DFT results

formula, system, method, remark, out-of-plane IR intensity per cell [km/mol]
amorphous SiO2 slab bearing 4.1 OH per square nanometer of surface, "band of the C-H stretch of CH bonded to two C and Ru (4 modes per cell) at the reacting site before the step O-H* + O-Ru(EtCp)* → (O)2Ru* + EtCpH (earlier: Ru(EtCp)(dmpd) binds at O-H and loses dmpd as Hdmpd; dmpd = 2,4-dimethylpentadienyl), slab model with a cell area of 1.5 nm²", rev-vdW-DF2, "not checked against measurements; one small patch, and a learned potential made the glass", 5.3